Simulation summary

Crystal  Symmetry  Case  Method  Remark  Equilibrium vacancy-mechanism diffusion activation energy Q, measured from its lowest-energy site [eV]
Al  No. 225  Si solute  RPBE on r²SCAN geometries  the same calculation in r2SCAN missed its lab check on differences between solutes  1.03
Zr  No. 194  Mn solute  optB86b-vdW on r²SCAN geometries  the same calculation in r2SCAN missed its lab check on differences between solutes  3.05
Rh  No. 225  Y solute  optB86b-vdW on r²SCAN geometries  the same calculation in r2SCAN missed its lab check on differences between solutes  3.34
W  No. 229  Ir solute  PBEsol on r²SCAN geometries  the same calculation in r2SCAN missed its lab check on differences between solutes  4.36
Ag  Fm-3m  dissolved Sc  optB86b-vdW on r²SCAN geometries  the same calculation in r2SCAN missed its lab check on differences between solutes  1.59
Nb  No. 229  Na solute  DFT-r2SCAN  this method missed its lab check on differences between solutes  2.95
Os  P63/mmc  dissolved Ag  DFT-r2SCAN  this method missed its lab check on differences between solutes  5.88
Hf  No. 194  Sn solute  RPBE on r²SCAN geometries  the same calculation in r2SCAN missed its lab check on differences between solutes  3.05